We ran r2SCAN meta-GGA on palladium silicide (P-62m) (Fe2P-type, uniaxial tension along [0001], other stress components relaxed) (remark: past the first instability in r2SCAN) and found that its true stress at 42.5% elongation is 23.7 GPa, its true stress at 45% elongation is 23.6 GPa, its true stress at 47.5% elongation is 23.3 GPa and its true stress at 50% elongation is 22.8 GPa.
We ran HSE06 on r2SCAN+rVV10 geometries on monolayer TaOBrI in the NbOI2 structure with alternating Br and I bridges and metal–metal dimers across the Br bridges (initialized with a polar distortion and relaxed) (remark: not checked against measurements; it has no polar well) and found that its calculated electronic band gap is 1.76 eV.
We ran transition-state theory on r2SCAN+rVV10 on the reaction CH3* + H* → CH4(g) (recombinative desorption) at two neighbouring top atoms (Ge-CH3 and Sn-H) on otherwise H-covered Ge(111) (1.25 nm² cell) (remark: this method missed its lab check on barriers) and found that its log10(k/s⁻¹) at 300 °C is -6.3, its log10(k/s⁻¹) at 400 °C is -3.4 and its log10(k/s⁻¹) at 500 °C is -1.2.
We ran HSE06 on r2SCAN geometries on an O atom (bonded to 1 In and 3 Zn; 2.69 Å from the defect) at an O vacancy holding two H (charge 0; as two H on metals; the missing O was bonded to 2 In and 2 Zn; nearest metals Zn at 2.1 Å, Zn at 2.1 Å, In at 2.2 Å, In at 2.8 Å and Zn at 3.2 Å) in amorphous In-Zn mixed oxide with a molar In-to-Zn ratio of 1:5 (remark: such values missed their lab check; a learned potential made the glass; the sign means little, as η is near 1) and found that its ¹⁷O NMR quadrupolar coupling parameter C_Q is -1.55 MHz.
When an O atom (bonded to 4 Zn; 2.90 Å from the defect) at an O vacancy (charge +2; the missing O was bonded to 1 In, 1 Ga and 1 Zn; nearest metals Zn at 1.9 Å, In at 2.2 Å, Zn at 2.5 Å, Ga at 3.1 Å and Zn at 3.4 Å) in a-InGaZnO4 (cooling rate 270 K/ps) is calculated with r2SCAN meta-GGA (remark: not checked against measurements; a learned potential made the glass; includes a lasting rearrangement of the glass; without the cell's charged background, about 0.2 eV higher per unit of positive charge; with the core hole its sign may differ), the initial-state O 1s core-level shift (CLS) from the mean O binding energy in the defect-free film is -0.10 eV and the O 1s BE shift (initial state only, same atom, defective minus pristine) is 0.18 eV.
When the Sn–Sr complex (Sn_Hf–Sr_Hf) in monoclinic hafnium oxide (net charge -2 e) is calculated with r2SCAN meta-GGA (remark: such values missed their lab check), the initial-state O 1s core-level shift ΔE_B with respect to the perfect crystal for the atom at 4.3 Å from the defect centre is -0.83 eV.
We ran HSE06 hybrid DFT on Zn on S's site in free-standing monolayer 2H-MoS2 (remark: such sites, shapes and spins missed their lab check) and found that its net magnetic moment from spin at q = +1 is 1 μ_B, its nearest-neighbor Zn–Mo distance in charge state +1 is 2.66 Å, its Bader charge on Zn (q = +1) is 0.49 e, its net magnetic moment from spin at q = 0 is 2 μ_B, its nearest-neighbor Zn–Mo distance in charge state 0 is 2.65 Å and its Bader charge on Zn (q = 0) is 0.44 e.
We ran r2SCAN on r2SCAN+rVV10 geometries on one H2 molecule in amorphous Sc2O3 (at one cell's bottleneck, in a ring of 4 Sc and 4 O atoms, centred 1.6 Å from the nearest atom of the undisturbed glass, closest contact H to O 1.69 Å) (remark: not checked against measurements; a learned potential made the glass; for the intact gas, which may also react with the glass; the top is approximate, as no saddle converged) and found that its gas permeation barrier, taken as the maximum insertion energy along the easiest path through the glass with respect to the free gas is 1.59 eV and its diffusion activation energy E_D (maximum along the most favourable pathway through the glass, measured from the most stable site) is 1.06 eV.
When an additional H atom in a-Ru70Ta30 (in one cell, at the most stable site, with nearby atoms Ru 1.84, Ru 1.85, Ru 2.02, Ta 2.31, Ta 2.48 Å away) is calculated with r2SCAN meta-GGA (remark: a learned potential made the glass), the wavenumber of the lowest of three localised hydrogen modes in a rigid host is 565 1/cm, the median of the three hydrogen vibration frequencies in the frozen-host approximation is 844 1/cm and the H vibrational frequency (frozen host, highest of three modes) is 1081 1/cm.
When the reaction O3* → O2* + O* on Ru(10-15) precovered with 2.2 tmm per nm² (1.35 nm² cell, tmm: trimethylenemethane) is calculated with r2SCAN+rVV10//rev-vdW-DF2 (remark: the same calculation in rev-vdW-DF2 missed its lab check on clean surfaces' barriers; the layer rearranges into a lower form than its reference; an adsorbed state may be short-lived; it may split as it lands; the layer has a lower arrangement that the search missed; the layer rearranges into a higher form than its reference, and a lower one may exist; the search may have missed a lower arrangement of the layer; the barrier may be far too high, as the top wasn't joined to the reactant; no saddle, as the path falls straight to the products; further bonds break past the saddle), the energy of the highest point on the proposed reaction path with respect to the isolated adsorbed products is 4.14 eV.
When a Ru atom (bonded to H and 6 C, and to 4 Cu of the surface) of intact adsorbed Ru(EtCp)2 on clean Cu(100) (coverage = 0.99/nm2) is calculated with RPBE ΔSCF on r2SCAN+rVV10 geometries (remark: its lab check passed, but had no case like this; partly dissociated, with a bond stretched by over 18%; its calibration, in a metal, may not carry over; less sure for a transition metal in a compound), the E_B(Ru 3d5/2) (E_F = 0, calibrated to one experimental line) is 279.61 eV.
When the reaction AsH3(g) → AsH2* + H* (dissociative adsorption; AsH2 goes to the Si atom and H to the Ge atom) at the two atoms of one dimer (bare Si and bare Ge) on clean Si0.5Ge0.5(001)-2×1, strained to the lattice of Si (−2.0%) (2.36 nm² cell) is calculated with rev-vdW-DF2//r2SCAN+rVV10 (remark: r2SCAN+rVV10 missed its lab check on barriers; one random arrangement of the alloy), the E_a from the adsorbed state is 0.69 eV, the transition state energy with respect to the isolated reactants is -0.08 eV and the E_a,rev is 1.56 eV.